[PBEsol on HSE06 geometries] A-type lanthanum oxide, V_O–V_O pair, charge -3, spin 3/2, on the O site with 4 La at a mean 2.39 Å and the O site with 4 La at a mean 2.39 Å, about C2h symmetry, nucleus: La with 5 O at 2.40 to 2.90 Å, with the most spin, mean of 2 alike (remark: hardly checked against measurements for such a metal; the ground state is unsure; the orbital term is left out, and may be large; the isotropic part lacks core polarization): ¹³⁹La isotropic hyperfine coupling constant = 117 MHz, lanthanum-139 axial hyperfine parameter b (with A∥ = a + 2b) = 4.84 MHz